Calculated properties

NbPd$_{3}$Zn$_{2}$ (110) (P4/mmm) (8.0 Å slab) was studied in GGA-PBEsol, where its electronic DOS in a window of about ±0.2 eV centered on the Fermi energy equals 0.568 states/eV per atom. The (100) surface of BaRh2Zn2 (I4/mmm) (9.0 Å film) was studied in HSE, where its calculated band-gap energy equals 0.00 eV. Hg-site In in Cd$_{2}$HgZnS$_{4}$ (Pm) (substitution level 1/4) was studied in GGA-PBEsol, where its calculated largest eigenvalue gap in the neighborhood of the Fermi level equals 0.764 eV and its calculated ε(lowest unoccupied) − ε(highest occupied) equals 0.000 eV. Within MACE-MPA-0 (machine-learned potential), Co$_{3}$Ag$_{2}$Cu$_{2}$ (11$\bar{2}$0) (R3m) (6.5 Å slab) is found to have a surface energy σ of 1.23 J/m^2. TaNb$_{4}$ (001) (I4/m) (6.5 Å slab) was studied in r2SCAN+D3(BJ)-ATM, where its electronic DOS in a window of about ±0.2 eV centered on the Fermi energy equals 1.432 states/eV per atom. Within MVS, CdBr$_{2}$ (R$\bar{3}$m) is found to have an electron effective mass of 0.34 m_0. Within HSE, neutral antisite Pt on the Bi sublattice in Sc$_{6}$PtBi$_{2}$ (P31m) (27 atoms/cell) is found to have an electronic DOS in a window of about ±0.4 eV centered on the Fermi energy of 0.779 states/eV per atom. Within rev-vdW-DF2, ZrCoSi (Pnma) is found to have an electronic DOS in a window of about ±0.4 eV centered on the Fermi energy of 0.716 states/eV per atom.